First-principles data

Q: What does r2SCAN give for Ni on Ga's site at the Ga core of the 90° Shockley partial in GaAs in F-43m (Burgers vector 1/6⟨112⟩, line along ⟨110⟩, glide plane (111), core structure: glide set, with the double-period reconstruction, one defect per 16.0 Å of line) (remark: not checked against measurements)?
A: The core-site defect level (+2/0) above bulk E_v is 0.35 eV and the charge transition level ε(0/-1) in the bulk, relative to the VBM is 0.29 eV.

Task: estimate the r2SCAN result for interstitial As at the Lomer edge dislocation in Si in Fd-3m (Burgers vector 1/2⟨110⟩, line along ⟨110⟩, glide plane (001), core structure: 5/7 ring, one defect per 15.4 Å of line) (remark: not checked against measurements; the crystal between the cell's cores is strongly sheared).
Answer: charge transition level ε(+3/0) in the bulk, relative to the VBM 0.16 eV and charge transition level ε(0/-1) in the bulk, relative to the VBM 0.51 eV

Q: What does HSE06 on r2SCAN geometries give for the Al vacancy at the Al core of the 30° Shockley partial in AlAs in F-43m (Burgers vector 1/6⟨112⟩, line along ⟨110⟩, glide plane (111), core structure: glide set, with its core atoms paired along the line, one defect per 16.1 Å of line) (remark: not checked against measurements; includes the potential of a charged line, which depends on the cell)?
A: The core-site defect level (+1/-1) above bulk E_v is 1.31 eV.

Q: What does HSE06 on r2SCAN geometries give for Mg on Si's site at the C core of the 90° Shockley partial in C1 Si1 in F-43m (Burgers vector 1/6⟨112⟩, line along ⟨110⟩, glide plane (111), core structure: glide set, with the double-period reconstruction, one defect per 12.3 Å of line) (remark: not checked against measurements)?
A: The charge transition level ε(-1/-2) in the bulk, relative to the VBM is 1.29 eV.

Q: What does r2SCAN give for V on Al's site at the threading screw (c-type) dislocation in AlN in P63mc (Burgers vector [0001], line along [0001], lowest core structure found, one defect per 10.0 Å of line) (remark: not checked against measurements)?
A: The charge transition level ε(0/-1) in the bulk, relative to the VBM is 4.18 eV.